According to r2SCAN+rVV10, RbMn2AlO6 in P1 has a ρ of 3.80 g cm⁻³, an energy above the convex hull of competing phases of 7 meV atom⁻¹ and a cohesive energy of 5.29 eV/atom.
According to r2SCAN+rVV10, Fe2SnI8 in C2/m has a calculated smallest direct band-gap energy Eg,dir of 0.82 eV.
Measurements on UOS (P4/nmm) find a density of 9.644 g/cm³ (tetragonal). According to GGA-PBE, UOS in P4/nmm has a ρ of 9.79 g cm⁻³, an energy above the convex hull of competing phases of -38 meV atom⁻¹, a cohesive energy of 6.52 eV/atom and a DOS at EF of 2.58 per eV per atom.
At the r2SCAN with spin-orbit coupling level, In2Po2Te in R3m shows an energy gap at the r²SCAN level with spin–orbit interaction of 0.00 eV.
At the GGA-PBE level, ZnNiMnO4 in Imma shows a ρ of 5.57 g cm⁻³, an energy above the convex hull of competing phases of 9 meV atom⁻¹, a cohesive energy of 4.55 eV/atom and a DOS at EF of 0.06 per eV per atom.
At the r2SCAN+rVV10 level, RbMnFeS3 in C2/c shows a volume per atom of 23.9 Å³/atom.
According to a fit to the RPA's screening (on r2SCAN's bands), NaTl2InF6 in Fm-3m has a screening parameter μ of 1.30 Å⁻¹.
According to r2SCAN+rVV10, KSc(CO3)2 in R-3 has a volume per atom of 12.5 Å³/atom.
At the r²SCAN level, Ca5Lu4O11 in C2/m shows a net spin moment of 0.00 μ_B/atom.
Measurements on HfZr2 (phase not stated) find a band gap of 0 eV (a metal, no gap). According to r²SCAN, HfZr2 in P-62m has a calculated bandgap of 0.00 eV.
According to HSE, K2Zn3Se4 in C222 has a net spin moment of 0.00 μ_B/atom.
At the r²SCAN level, Sc3Ni3GeAs2 in P-62m shows a volume per atom of 15.1 Å³/atom.